{"compound": "InGaZnO4 (amorphous, 6.9 surface OH per nm²)", "system": "surface Ga atom (bonded to 3 O, and to Cl of the adsorbate; 1.2 Å below the adsorbate-free surface's top heavy atom) beside reacted SiHCl3 (split into Cl2HSi (on O) and Cl (on Ga)), coverage = 0.86/nm2", "method": "r2SCAN on r2SCAN+rVV10 geometries", "remark": "one small patch, and a learned potential made the glass; the surface is metastable, as it has a lower form; other products may be lower", "Bader charge of Ga (ground state) [e]": 1.83, "Bader charge of Ga (with the core hole, counting its charge) [e]": 2.19}